DFT results

HSE06 on r²SCAN geometries gives an O atom (bonded to 3 Ga at 1.85 to 1.98 Å) (the higher in coupling of 2 such) in amorphous Ga2O3 (defect-free, quenched sample 4) (remark: such values missed their lab check; a learned potential made the glass) a quadrupole coupling C_Q of ¹⁷O of 6.78 MHz.

r²SCAN+rVV10 on rescaled r²SCAN geometries gives the bound N–vacancy pair, with the vacancy on the Al site, in Al3Ti (I4/mmm) (the lowest of the inequivalent Al sites) (remark: not checked against measurements) a log10 of the vacancies per host atom needed to trap half of the N (100 °C) of -14.9, a log10 of the vacancies per host atom needed to trap half of the N (400 °C) of -8.6 and a log10 of the vacancies per host atom needed to trap half of the N (800 °C) of -5.7.

r²SCAN+rVV10//rev-vdW-DF2 gives Ir(acac)3* → Ir(acac)2* + acac* on Ir(111) (acac: acetylacetonate) (remark: the same calculation in rev-vdW-DF2 missed its lab check; the barrier may be far too high, as the path may not begin at the reactant's lowest pose; DFT didn't follow the whole path) an activation barrier from the adsorbed reactant of 1.53 eV and an energy of the transition state relative to the gas-phase reactant of -1.52 eV.

DFT-r2SCAN predicts that a nearest-neighbor O_F–H_i pair in fluorite CaF2 (charge 0) has a Bader charge of Ca (mean over 3 atoms 2.3 Å from the defect's centre) of 1.68 e, a Bader charge of F (mean over 3 atoms 2.5 Å from the defect's centre) of -0.85 e, a Bader charge of Ca (one atom 2.9 Å from the defect's centre) of 1.70 e, a Bader charge of F (mean over 3 atoms 3.1 Å from the defect's centre) of -0.84 e, a Bader charge of F (mean over 3 atoms 3.4 Å from the defect's centre) of -0.85 e and a Bader charge of Ca (one atom 4.0 Å from the defect's centre) of 1.69 e.

DD-PBE0 on HSE06 geometries gives a nearest-neighbor As_Si–F_i pair in diamond cubic Si (charge +1, spin 1/2, about Cs symmetry, nucleus: F with 2 Si at 1.73 to 1.84 Å, part of the defect, 1.84 Å from the atom with the most spin) (remark: this charge is never the stable one; probably depends on the cell's size; rough, as it's sensitive to the k-mesh) an isotropic ¹⁹F hyperfine coupling a of 204 MHz and an axial ¹⁹F hyperfine coupling b (A∥ = a + 2b) of 6.33 MHz.

scalar-relativistic r²SCAN predicts that a free pair of neutral oxygen and zinc atoms (lowest electronic state found, positive if the Zn end is positive) has a dipole moment (0.125 Å apart) of -2.34 D, a dipole moment (0.15 Å apart) of -1.78 D, a dipole moment (0.2 Å apart) of -0.75 D, a dipole moment (0.25 Å apart) of 0.20 D, a dipole moment (0.3 Å apart) of 1.31 D and a dipole moment (0.35 Å apart) of 0.62 D.

r²SCAN on r²SCAN+rVV10 geometries gives reacted SiCl4 (split into Cl3Si (on Hf and O) and Cl (on Hf)) on hydroxylated monoclinic HfO2(-111), with 2.3 terminal OH and 2.3 bridging OH per nm² (coverage 0.76 per nm²) (remark: other products may be lower) a shift of the vacuum level by the adsorbate (relative to the adsorbate-free surface) of 0.68 eV.

ωB97M(2) with measured sublimation enthalpies and rev-vdW-DF2's formation energy of the solid predicts that the reaction Pt(CH3)2(cod)(g) + 2 SiH2Cl2(g) → PtSi(s) + CH2CHCCH(g) + SiCl2(g) + 2 C2H2(g) + 3 H2(g) + 2 CH3(g) + 2 HCl(g) (cod: 1,5-cyclooctadiene) (remark: the same calculation in ωB97M-V missed its lab check) has a reaction enthalpy at 298 K of 11.48 eV.

r²SCAN+rVV10 on rescaled rev-vdW-DF2 geometries predicts that subsurface carbon occupying an interstitial position in Si-terminated NiSi2(111) (2.0 C atoms/nm², most stable site up to 2.58 Å deep) (remark: the same calculation in rev-vdW-DF2 missed its lab check on pure metals) has an absorption energy (C taken from gaseous CH4 minus 2 H2, negative if exothermic) of 4.24 eV and an energy relative to C on the surface of 0.61 eV.

PBEsol on r²SCAN geometries gives an extra Ag atom in amorphous Na2Si2O5 (mean over cells' lowest sites) (remark: not checked against measurements; a learned potential made the glass; inside a band) a transition level above valence band (+2/+1) of -0.36 eV.

PBE0-D3(BJ)//ωB97X-D3(BJ) gives the gas-phase dissociative ionization e⁻ + InMeCl2 → InCl2⁺ + CH3 + 2 e⁻ (remark: not checked against measurements) a thermochemical threshold energy at 0 K of 10.71 eV.

r²SCAN with HSE06 band edges predicts that P_O in cubic Y2O3 (remark: a further charge may be stable; this method missed its lab check) has a highest stable charge of 5 e and a lowest stable charge of -1 e.

r²SCAN + Boltzmann transport predicts that Ni2Si (Pnma) (remark: this method missed its lab check) has a phonon-limited resistivity at 373 K (along a) of 22.3 μΩ cm, a phonon-limited resistivity at 373 K (along b) of 21.1 μΩ cm, a phonon-limited resistivity at 373 K (along c) of 25.3 μΩ cm and a phonon-limited resistivity at 373 K (averaged over directions) of 22.7 μΩ cm.

DD-PBE0 on r²SCAN+rVV10 geometries gives a perovskite cell of 8 CaTiO3 units with co-substitution of 2 Ca by La and 2 Ti by Ga (one quasi-random cell, stress-free, space group Pm) (remark: not checked against measurements) a calculated band gap of 3.89 eV.

r²SCAN with HSE06 band edges gives C_S in zinc-blende CdS (F-43m) a transition level above valence band (0/-1) of 1.15 eV and a transition level below conduction band (0/-1) of 0.96 eV.

optB88-vdW//rev-vdW-DF2 gives the (111) surface of TiSi2 (Fddd) (outer planes as cut: Si/Si/Si/Si at depths of 0.0/0.9/1.2/2.2 Å, axes: 4.8 × 8.3 × 8.5 Å) (remark: not checked against measurements) a work function of 4.68 eV. In experiments on TiSi2 (Fddd), the work function is 4 eV.

PBEsol on rescaled r²SCAN geometries gives the Mo-O pair (Mo on Al's site and interstitial O) in CuAl2 (I4/mcm) (θ phase structure, 96-site supercell) (remark: not checked against measurements; the interaction reaches far, so further shells and periodic images may matter; only an order of magnitude, with no vibrational entropy) a log10 of the equilibrium pairing constant (the pairs' concentration over the product of the lone atoms', all per host atom, in dilute solution at 100 °C) of 3.4 and a log10 of the equilibrium pairing constant (the pairs' concentration over the product of the lone atoms', all per host atom, in dilute solution at 400 °C) of 2.2.

ωB97M-V//ωB97X-D3(BJ) predicts that gaseous Zr(OtBu)2 (name: bis(tert-butoxo)zirconium) (remark: not checked against measurements; spin-contaminated) has a vertical ionization energy of 5.72 eV, an adiabatic ionization energy of 5.53 eV, a vertical electron affinity of 0.24 eV and an adiabatic electron affinity of 0.68 eV.

rev-vdW-DF2 gives the bond scission of adsorbed CH3CHC(O)CHC that gives CH2CHC(O)CHC* and H* on ruthenium (0001) (remark: this method missed its lab check) an activation barrier from the adsorbed reactant of 0.42 eV.

LDA on r²SCAN+rVV10 geometries gives a polar o-phase (Pca21) Hf0.5Zr0.5O2 (101) film with 8 layers of metal ions and vacuum on both sides (polar axis c, Hf and Zr in alternate planes, with 3 × (O replaced by NH) on each face per 37 Å² cell) (remark: not checked against measurements; it may have no barrier to the lower form; sensitive to the arrangement of H; only metastable) a vacuum level at the polarization's positive face minus that at its negative face of -1.62 eV.

PBE0-D3(BJ)//ωB97X-D3(BJ) gives the gas-phase ion-pair formation e⁻ + Ir(CO)(CNMe) → Ir(CO)⁺ + CNMe⁻ (as loosely held pieces) + e⁻ (CNMe: methyl isocyanide) (remark: not checked against measurements) a thermochemical threshold energy at 0 K of 11.35 eV.

r²SCAN with HSE06 band edges predicts that Si_O in ferroelectric NbLiO3 (R3c) (in the growth that favours it most, with chemical potentials relative to the elements of -1.95 eV for Si and -3.56 eV for O) (remark: not checked against measurements) has a formation energy with Fermi level at valence band top (charge +4) of -10.74 eV, a formation energy with Fermi level at valence band top (charge +3) of -6.28 eV, a formation energy with Fermi level at valence band top (charge +2) of -2.50 eV, a formation energy with Fermi level at valence band top (charge +1) of 1.86 eV and a formation energy with Fermi level at valence band top (charge 0) of 6.47 eV.

r²SCAN+rVV10 gives a Si atom (in Cl4Si2; bonded to 3 Cl and Si) of the adsorbed product of the step O-H* + O-Si(SiCl3)Cl2* → (O)2Si(SiCl3)Cl* + HCl (earlier: Si2Cl6 binds at O-H and loses Cl as HCl; SiCl3 = trichlorosilyl) on amorphous InGaZnO4 with a surface OH density of 6.9 nm⁻² (coverage 0.86 per nm²) (remark: one small patch, and a learned potential made the glass; the surface is metastable, as it has a lower form; the product may have lower forms) a shortest bond length Si-Cl of 2.04 Å, a longest bond length Si-Cl of 2.06 Å, a bond length Si-Si of 2.33 Å and a height above the adsorbate-free surface's top heavy atom of 1.9 Å.

PBEsol (partly with r²SCAN force constants) + T-matrix and Boltzmann transport gives Cu_Ge in alpha-Ge (charge -3, no free-carrier scattering, 1e20 defects/cm³) (remark: the same calculation in r2SCAN missed its lab check on dopants that give free carriers; from a small supercell, whose images affect the defect strongly; the host's gap nearly or wholly closes in this functional; sensitive to a small gap between the defect's levels) a mean phonon-defect scattering rate from the mass change alone (0.5 THz) of 0.00022 ns⁻¹, a mean phonon-defect scattering rate from the mass change alone (1 THz) of 0.0041 ns⁻¹, a mean phonon-defect scattering rate from the mass change alone (1.5 THz) of 0.036 ns⁻¹, a mean phonon-defect scattering rate from the mass change alone (2 THz) of 0.29 ns⁻¹, a mean phonon-defect scattering rate from the mass change alone (3 THz) of 0.62 ns⁻¹ and a mean phonon-defect scattering rate from the mass change alone (4 THz) of 0.14 ns⁻¹.